Simulation summary

At the SCAN level, strontium manganese oxide (Sr₃Mn₂O₈) [No. 166] (remark: doubtful: it includes the strain energy of another functional's geometry) shows a formation energy per atom of -2.6 eV per atom.

According to DFT (r2SCAN), a free-standing 2D crystal of BSb (remark: doubtful) has a lowest zone-center optical phonon frequency (negative if imaginary) of 83.11 cm⁻¹.

At the SevenNet-0 (machine-learned potential) level, Mn₃Cu₃PSb₂ [No. 156] (remark: without LO-TO splitting) shows a highest-frequency Γ mode without LO–TO splitting of 256 cm⁻¹.

At the HSE06@PBE level, Zn₂AsI [No. 160] ((0001) biaxial strain, ε = -1%) shows a calculated energy gap of 1.3 eV.